Simulation summary

Compound, Symmetry, Theory, Density [g/cm³], Energy above competing phases [meV/atom], States at Fermi level [per eV per atom]
YHf3N2, "P63/mmc, hexagonal", DFT-LDA, 11.64, 84, 0.56